rev-vdW-DF2 run on MoO2 on O-precovered Mo(110) (10.7 O/nm²), 1.12 nm² cell (remark: this method missed its lab check on clean surfaces; the layer rearranges into a higher form than its reference, and a lower one may exist; an adsorbed state may be short-lived; the layer has a lower arrangement that the search missed) finished: change in adsorption energy from the clean surface (positive if weaker) = 2.13 eV
r²SCAN+rVV10//rev-vdW-DF2 run on chd adsorbed on Ru(0001) precovered with 1.9 C6H6 per nm², 1.59 nm² cell, chd: 1,3-cyclohexadiene (remark: the same calculation in rev-vdW-DF2 missed its lab check on clean surfaces; the clean surface's cell may differ in width) finished: change in adsorption energy from the clean surface (positive if weaker) = 0.85 eV